DFT results

DFT-HSE06 gives SrPbCa2Zn2S6 in Amm2 (remark: doubtful: it includes the strain energy of another functional's geometry) a mixing energy relative to PbCaZnS₃ and SrCaZnS₃ in the Cmcm structure of -0.571 meV/atom.